Calculations on a film of La2Zr2O7(110) on Pd(110) with r²SCAN+rVV10 (remark: an idealized interface; this method failed its lab check) yield an ion-relaxed inverse interfacial capacitance Ci⁻¹ of 3.0 m²/F and a relaxed-ion interfacial contribution to the equivalent oxide thickness of 1.0 angstrom.
Calculations on a film of Y2O3(110) on α-W(110) with r²SCAN+rVV10 (remark: an idealized interface; this method failed its lab check) yield an ion-relaxed inverse interfacial capacitance Ci⁻¹ of -0.1 m²/F and a relaxed-ion interfacial contribution to the equivalent oxide thickness of 0.0 angstrom.
With r²SCAN+rVV10, we obtain for a film of cubic La2O3(110) on Pt(110) (remark: an idealized interface; this method failed its lab check) an ion-relaxed inverse interfacial capacitance Ci⁻¹ of 0.8 m²/F and a relaxed-ion interfacial contribution to the equivalent oxide thickness of 0.3 angstrom.
Calculations on P3221 SiO2(10-10) on P42/mnm MoO2(100) with r²SCAN+rVV10 (remark: an idealized interface; this method failed its lab check) yield an ion-relaxed inverse interfacial capacitance Ci⁻¹ of -0.3 m²/F and a relaxed-ion interfacial contribution to the equivalent oxide thickness of -0.1 angstrom.
With r²SCAN+rVV10, we obtain for a film of cubic LaAlO3(110) on Nb(110) (remark: an idealized interface; this method failed its lab check) an ion-relaxed inverse interfacial capacitance Ci⁻¹ of 0.1 m²/F and a relaxed-ion interfacial contribution to the equivalent oxide thickness of 0.0 angstrom.
Calculations on a film of tetragonal HfO2(101) on hexagonal Co(0001) with r²SCAN+rVV10 (remark: it rests on a soft mode; an idealized interface; this method failed its lab check) yield an ion-relaxed inverse interfacial capacitance Ci⁻¹ of 0.7 m²/F and a relaxed-ion interfacial contribution to the equivalent oxide thickness of 0.2 angstrom.
Calculations on a film of Mg(OH)2(0001) on RuO2(101) with r²SCAN+rVV10 (remark: an idealized interface; this method failed its lab check) yield an ion-relaxed inverse interfacial capacitance Ci⁻¹ of -13.6 m²/F and a relaxed-ion interfacial contribution to the equivalent oxide thickness of -4.7 angstrom.
Calculations on a film of ScAlN2(110) on α-W(110) with r²SCAN+rVV10 (remark: an idealized interface; this method failed its lab check) yield an ion-relaxed inverse interfacial capacitance Ci⁻¹ of -1.1 m²/F and a relaxed-ion interfacial contribution to the equivalent oxide thickness of -0.4 angstrom.
Calculations on I-42m Zr3GeO8(001) on Fm-3m NbN(100) with r²SCAN+rVV10 (remark: carriers leaked into the film; an idealized interface; this method failed its lab check) yield an ion-relaxed inverse interfacial capacitance Ci⁻¹ of -1.8 m²/F and a relaxed-ion interfacial contribution to the equivalent oxide thickness of -0.6 angstrom.
Calculations on a film of tetragonal ZrO2(100) (distorted by relaxation) on Au(110) with r²SCAN+rVV10 (remark: it rests on a soft mode; an idealized interface; this method failed its lab check) yield an ion-relaxed inverse interfacial capacitance Ci⁻¹ of 3.2 m²/F and a relaxed-ion interfacial contribution to the equivalent oxide thickness of 1.1 angstrom.
With r²SCAN+rVV10, we obtain for a film of HfSiO4(101) on Ni(111) (remark: an idealized interface; this method failed its lab check) an ion-relaxed inverse interfacial capacitance Ci⁻¹ of 0.3 m²/F and a relaxed-ion interfacial contribution to the equivalent oxide thickness of 0.1 angstrom.
With r²SCAN+rVV10, we obtain for a film of LaLuO3(100) on Al(110) (remark: an idealized interface; this method failed its lab check) an ion-relaxed inverse interfacial capacitance Ci⁻¹ of 0.2 m²/F and a relaxed-ion interfacial contribution to the equivalent oxide thickness of 0.1 angstrom.
With r²SCAN+rVV10, we obtain for a film of rhombohedral Ga2O3(0001) on Cu(111) (remark: an idealized interface; this method failed its lab check) an ion-relaxed inverse interfacial capacitance Ci⁻¹ of -1.8 m²/F and a relaxed-ion interfacial contribution to the equivalent oxide thickness of -0.6 angstrom.
Calculations on a film of ScAlN2(110) on Al(110) with r²SCAN+rVV10 (remark: carriers leaked into the film; an idealized interface; this method failed its lab check) yield an ion-relaxed inverse interfacial capacitance Ci⁻¹ of -0.4 m²/F and a relaxed-ion interfacial contribution to the equivalent oxide thickness of -0.1 angstrom.
With r²SCAN+rVV10, we obtain for a film of TeO2(110) on CoSi2(111), which rearranged (remark: an idealized interface; this method failed its lab check) an ion-relaxed inverse interfacial capacitance Ci⁻¹ of 1.6 m²/F and a relaxed-ion interfacial contribution to the equivalent oxide thickness of 0.5 angstrom.
Calculations on a film of YAlO3(001) on RuO2(100) with r²SCAN+rVV10 (remark: an idealized interface; this method failed its lab check) yield an ion-relaxed inverse interfacial capacitance Ci⁻¹ of 1.0 m²/F and a relaxed-ion interfacial contribution to the equivalent oxide thickness of 0.4 angstrom.
With r²SCAN+rVV10, we obtain for Pbca HfO2(011) on Fm-3m Al(111) (remark: an idealized interface; this method failed its lab check) an ion-relaxed inverse interfacial capacitance Ci⁻¹ of 0.1 m²/F and a relaxed-ion interfacial contribution to the equivalent oxide thickness of 0.0 angstrom.
Calculations on a film of MgF2(100) on Ag(100) with r²SCAN+rVV10 (remark: an idealized interface; this method failed its lab check) yield an ion-relaxed inverse interfacial capacitance Ci⁻¹ of 0.4 m²/F and a relaxed-ion interfacial contribution to the equivalent oxide thickness of 0.1 angstrom.
With r²SCAN+rVV10, we obtain for a film of MgF2(101) on Ir(111) (remark: an idealized interface; this method failed its lab check) an ion-relaxed inverse interfacial capacitance Ci⁻¹ of -2.4 m²/F and a relaxed-ion interfacial contribution to the equivalent oxide thickness of -0.8 angstrom.
Calculations on a film of trigonal SiO2(10-10) on α-W(110) with r²SCAN+rVV10 (remark: an idealized interface; this method failed its lab check) yield an ion-relaxed inverse interfacial capacitance Ci⁻¹ of -2.1 m²/F and a relaxed-ion interfacial contribution to the equivalent oxide thickness of -0.7 angstrom.
With r²SCAN+rVV10, we obtain for a film of TiO2(112) [I41/amd] on 1L WS2 (remark: carriers leaked into the film; it rests on a soft mode; an idealized interface; this method failed its lab check) an ion-relaxed inverse interfacial capacitance Ci⁻¹ of 14.1 m²/F and a relaxed-ion interfacial contribution to the equivalent oxide thickness of 4.9 angstrom.
Calculations on a film of tetragonal ZrO2(001) on Ni(100) with r²SCAN+rVV10 (remark: an idealized interface; this method failed its lab check) yield an ion-relaxed inverse interfacial capacitance Ci⁻¹ of 1.1 m²/F and a relaxed-ion interfacial contribution to the equivalent oxide thickness of 0.4 angstrom.
With r²SCAN+rVV10, we obtain for a film of La2Hf2O7(110) on Mo(110) (remark: an idealized interface; this method failed its lab check) an ion-relaxed inverse interfacial capacitance Ci⁻¹ of 1.0 m²/F and a relaxed-ion interfacial contribution to the equivalent oxide thickness of 0.3 angstrom.
Calculations on a film of BaF2(111) on TaC(100) with r²SCAN+rVV10 (remark: an idealized interface; this method failed its lab check) yield an ion-relaxed inverse interfacial capacitance Ci⁻¹ of -2.1 m²/F and a relaxed-ion interfacial contribution to the equivalent oxide thickness of -0.7 angstrom.
With r²SCAN+rVV10, we obtain for I41/amd TiO2(112) on Fm-3m Pt(100) (remark: it rests on a soft mode; an idealized interface; this method failed its lab check) an ion-relaxed inverse interfacial capacitance Ci⁻¹ of 0.7 m²/F and a relaxed-ion interfacial contribution to the equivalent oxide thickness of 0.2 angstrom.
Calculations on a film of LaOBr(001) on CoSi2(110) with r²SCAN+rVV10 (remark: an idealized interface; this method failed its lab check) yield an ion-relaxed inverse interfacial capacitance Ci⁻¹ of 4.7 m²/F and a relaxed-ion interfacial contribution to the equivalent oxide thickness of 1.6 angstrom.
With r²SCAN+rVV10, we obtain for a film of LaLuO3(100) on NiAl(110) (remark: an idealized interface; this method failed its lab check) an ion-relaxed inverse interfacial capacitance Ci⁻¹ of -0.1 m²/F and a relaxed-ion interfacial contribution to the equivalent oxide thickness of 0.0 angstrom.
With r²SCAN+rVV10, we obtain for a film of tetragonal ZrO2(101) on NiAl(111) (remark: it rests on a soft mode; an idealized interface; this method failed its lab check) an ion-relaxed inverse interfacial capacitance Ci⁻¹ of -0.3 m²/F and a relaxed-ion interfacial contribution to the equivalent oxide thickness of -0.1 angstrom.
Calculations on a film of SiO2(001) [P41212] on Mo(100) with r²SCAN+rVV10 (remark: an idealized interface; this method failed its lab check) yield an ion-relaxed inverse interfacial capacitance Ci⁻¹ of -2.1 m²/F and a relaxed-ion interfacial contribution to the equivalent oxide thickness of -0.7 angstrom.
With r²SCAN+rVV10, we obtain for a film of YF3(010) on Mo(110) (remark: an idealized interface; this method failed its lab check) an ion-relaxed inverse interfacial capacitance Ci⁻¹ of 0.2 m²/F and a relaxed-ion interfacial contribution to the equivalent oxide thickness of 0.1 angstrom.
Calculations on a film of LaOF(001) on RuAl(100) with r²SCAN+rVV10 (remark: an idealized interface; this method failed its lab check) yield an ion-relaxed inverse interfacial capacitance Ci⁻¹ of 0.2 m²/F and a relaxed-ion interfacial contribution to the equivalent oxide thickness of 0.1 angstrom.
With r²SCAN+rVV10, we obtain for a film of Zr3GeO8(103) on Fe(110) (remark: an idealized interface; this method failed its lab check) an ion-relaxed inverse interfacial capacitance Ci⁻¹ of 0.4 m²/F and a relaxed-ion interfacial contribution to the equivalent oxide thickness of 0.2 angstrom.